{"compound": "HfO2", "space_group": "Pca21", "system": "C on O's site next to Mg on Hf's site, charge +1, spin 1/2, on the O site with 3 Hf at a mean 2.10 Å, about C1 symmetry, nucleus: Hf with 6 O at 2.10 to 2.26 Å and 1 C at 2.26 Å, 2.26 Å from the atom with the most spin", "method": "PBEsol on HSE06 geometries", "remark": "the electron may be partly the host's own", "Voronoi spin population of the atom [electrons]": 0.072}
{"compound": "4H-SiC", "system": "pair made of interstitial F and a P dopant on a Si site, 4H polytype, charge +1, spin 1/2, on the quasi-cubic site of Si, about C1 symmetry, nucleus: C with 4 Si at 1.87 to 1.89 Å, 2.68 Å from the atom with the most spin", "method": "r2SCAN on HSE06 geometries", "remark": "this charge is never the stable one", "Voronoi spin population of the atom [electrons]": 0.060}